DFT results

According to HSE06-D3(BJ)//r2SCAN+rVV10, the reaction SiH3Cl(g) → SiH2Cl* + H* (dissociative adsorption) at two neighbouring rebonded atoms at a step's foot (bare Si and bare Si) on clean Si(001)-(2×1) terraces separated by rebonded SB steps (4.73 nm² surface cell) (remark: r2SCAN+rVV10 missed its lab check on barriers; the steps were kept buckled, though a level form with spins is lower in some methods) has an activation energy with respect to the adsorbed reactant of 0.11 eV, an apparent barrier referenced to separated reactants of -0.51 eV and a max(Ej − Ei) over all states i and later states j of the reaction path of 0.11 eV.
At the optB88-vdW//r2SCAN+rVV10 level, the reaction O-H* + SiMe2(nBu)(NMe2) → O-SiMe2(nBu)* + HNMe2 (SiMe2(nBu)(NMe2) = butyl(dimethylamino)dimethylsilane) on amorphous SiO2 surface with an OH density of 4.1 nm⁻² (1.45 nm² supercell) (remark: r2SCAN+rVV10 missed its lab check on barriers; one patch of a glass that a learned potential made; the slab has a lower form) shows an energy barrier with respect to the adsorbed state of 0.61 eV and a transition-state energy referenced to the reactants at infinite separation of -0.87 eV.
According to rev-vdW-DF2//r2SCAN+rVV10, the reaction F* + HfCl4 → Cl* + HfFCl3 on amorphous Al2O3 bearing 7.2 fluorine atoms per square nanometer (1.11 nm² supercell) (remark: r2SCAN+rVV10 missed its lab check on barriers; a higher saddle may lie on the way; a lower path may exist; includes a rearrangement of the surface; one patch of a glass that a learned potential made; other bonds change too; the saddle may be that of another motion; the slab has a lower form) has an energy barrier with respect to the adsorbed state of 0.62 eV.
At the optB88-vdW//r2SCAN+rVV10 level, the reaction BuNH2 → C4H10N* + H* (by N-H scission; BuNH2 = butylamine) on amorphous HfO2 with 6.7 OH per nm² (1.19 nm² cell) (remark: r2SCAN+rVV10 missed its lab check on barriers; a lower path may exist; one patch of a glass that a learned potential made) shows an energy barrier with respect to the adsorbed state of 1.27 eV and a transition-state energy referenced to the reactants at infinite separation of -0.25 eV.